Computed values

SiO2(101) (α-cristobalite, single SiOH: 4.9 nm⁻²), surface O atom (bonded to Si, and to Ga of the adsorbate; 0.4 Å below the adsorbate-free surface's top heavy atom) beside the adsorbed product of the step O-GaEt2* + NH3 → O-GaEt(NH2)* + C2H6 (earlier: GaEt3 binds at O-H and loses Et as C2H6), surface concentration Γ = 0.61 nm⁻²; r2SCAN+rVV10 (remark: the product may have lower forms); interatomic distance between bonded O and Si atoms: 1.60 Å; r(O_surf–Ga_ads): 1.85 Å